Calculated properties

According to r2SCAN + SOC, positive charge carriers (holes) in Li$_3$IrH$_6$ (lithium iridium hydride) (Pnma) (remark: The holes are so heavy that they may hop rather than move in bands, which the calculation assumes) has a Seebeck coefficient at 900 K and a carrier concentration of 1e+18 cm⁻³ of 877 μV/K, a Seebeck coefficient at 900 K and a carrier concentration of 1e+19 cm⁻³ of 679 μV/K, a Seebeck coefficient at 900 K and a carrier concentration of 1e+20 cm⁻³ of 480 μV/K and a Seebeck coefficient at 900 K and a carrier concentration of 1e+21 cm⁻³ of 280 μV/K.
According to r2SCAN + SOC, negative charge carriers (e⁻) in InGeS$_3$ (P$\bar{3}$1m) has a Seebeck coefficient at 900 K and a carrier concentration of 1e+18 cm⁻³ of -443 μV/K, a Seebeck coefficient at 900 K and a carrier concentration of 1e+19 cm⁻³ of -251 μV/K and a Seebeck coefficient at 900 K and a carrier concentration of 1e+20 cm⁻³ of -100 μV/K.
At the r2SCAN + SOC level, negative charge carriers (e⁻) in Sc(NH$_3$)Br$_3$ (P$\bar{1}$) (remark: The electrons are so heavy that they may hop rather than move in bands, which the calculation assumes) shows a Seebeck coefficient at 900 K and a carrier concentration of 1e+18 cm⁻³ of -798 μV/K, a Seebeck coefficient at 900 K and a carrier concentration of 1e+19 cm⁻³ of -599 μV/K, a Seebeck coefficient at 900 K and a carrier concentration of 1e+20 cm⁻³ of -401 μV/K and a Seebeck coefficient at 900 K and a carrier concentration of 1e+21 cm⁻³ of -203 μV/K.
At the r2SCAN + SOC level, positive charge carriers (holes) in KLi$_6$TaO$_6$ (potassium lithium tantalum oxide) (R$\bar{3}$m) shows a Seebeck coefficient at 900 K and a carrier concentration of 1e+18 cm⁻³ of 803 μV/K, a Seebeck coefficient at 900 K and a carrier concentration of 1e+19 cm⁻³ of 604 μV/K, a Seebeck coefficient at 900 K and a carrier concentration of 1e+20 cm⁻³ of 409 μV/K and a Seebeck coefficient at 900 K and a carrier concentration of 1e+21 cm⁻³ of 231 μV/K.